| crystal | symmetry | functional | a [Å] | cell length b [Å] | cell length c [Å] | crystallographic density D$_x$ [g/cm^3] | ⟨d$_{NN}$⟩ [Å] | average nearest-neighbor distance around Si (CN = 4) [Å] |
|---|---|---|---|---|---|---|---|---|
| Ca$_2$Co$_2$SiN | Immm | DFT (r2SCAN) | 3.738 | 6.013 | 8.795 | 4.034 | 2.078 | 2.256 |